DFT results

Task: estimate the DFT (PBEsol) result for Li6 O1 Te2 [Fm-3m].
Answer: B0 29 GPa

Task: estimate the DFT (PBEsol) result for Cs3 Li1 Mo1 O8 W1 [P3m1].
Answer: B0 20 GPa

Q: What does MACE-MPA-0 (machine-learned potential) give for Co5 Nb1 [Cmmm]?
A: The B0 is 205 GPa.

Task: estimate the PET-OMAD-S (machine-learned potential) result for Br6 Lu1 Rb1 Zn1 [P312].
Answer: B0 15 GPa